Computed values

According to DFT-PBEsol, a neutral Si vacancy (site 11 of 11) in Sn2GeSi11 (Cm) (42-atom cell) (remark: doubtful: the moment doesn't fit the electron count, so bands are partly filled on this k-mesh) has a total magnetic moment per cell of 1.098 Bohr magnetons and a maximum atom-resolved spin moment of 0.117 Bohr magnetons.
At the vdW-DF-cx level, N-site Se (Se_{N}) in orthorhombic AgCNS (Pnnm, no. 58) (1 out of 8) shows a total magnetic moment per cell of 1 Bohr magnetons and a maximum atom-resolved spin moment of 0.483 Bohr magnetons.
According to r2SCAN+rVV10, Rh substituting for Te in InSiTe3 (P-31m) (1 in 18) has a total magnetic moment per cell of 1 Bohr magnetons and a maximum atom-resolved spin moment of 0.532 Bohr magnetons.
At the r2SCAN+D3(BJ) level, As substituting for S (site 3 of 3) in La3AgSnS7 (P63) (1 in 28) shows a total magnetic moment per cell of 1 Bohr magnetons and a maximum atom-resolved spin moment of 0.359 Bohr magnetons.
At the r2SCAN+rVV10 level, a neutral S monovacancy (V_{S}) (site 3 of 3) in hexagonal La₃CrAlS₇ (P6₃, no. 173) (24-atom supercell) shows a total magnetic moment per cell of 8 Bohr magnetons and a maximum atom-resolved spin moment of 3.537 Bohr magnetons.
According to BLYP+D3, Lu substituting for Ba in BaZnP2O7 (P-1) (1 in 4) has a total magnetic moment per cell of 1 Bohr magnetons and a maximum atom-resolved spin moment of 0.289 Bohr magnetons.
At the rev-vdW-DF2 level, Si-site Ge (Ge_{Si}) in rhombohedral chromium silicon tritelluride (CrSiTe₃) (R-3, no. 148) (1 out of 6) shows a total magnetic moment per cell of 18 Bohr magnetons and a maximum atom-resolved spin moment of 3.027 Bohr magnetons.
At the DFT-r2SCAN level, Cr-site Mn (Mn_{Cr}) in tetragonal chromium oxytrifluoride (CrOF₃) (P4₁, no. 76) (1 out of 8) shows a total magnetic moment per cell of 9 Bohr magnetons and a maximum atom-resolved spin moment of 2.044 Bohr magnetons.
At the DFT-PBEsol level, a neutral In vacancy (site 5 of 5) in In5P2As3 (Cm) (30-atom cell) (remark: doubtful) shows a total magnetic moment per cell of 0.231 Bohr magnetons and a maximum atom-resolved spin moment of 0.044 Bohr magnetons.
At the DFT-HSE06 level, a neutral Ca-on-In antisite in CaInAlS4 (Cmcm) (28-atom cell) (remark: doubtful) shows a total magnetic moment per cell of 0.000 Bohr magnetons and a maximum atom-resolved spin moment of 0.221 Bohr magnetons.
At the DFT-r2SCAN level, Zn substituting for Cu in Cs5CuO2Te (P4/mmm) (1 in 4) (remark: doubtful: the moment doesn't fit the electron count, so bands are partly filled on this k-mesh) shows a total magnetic moment per cell of 0.750 Bohr magnetons and a maximum atom-resolved spin moment of 0.010 Bohr magnetons.
According to DFT-r2SCAN, Fe-site Ir (Ir_{Fe}) in L12 FePd₃ (Pm-3m, no. 221) (1 out of 8) (remark: doubtful) has a total magnetic moment per cell of 33.35 Bohr magnetons.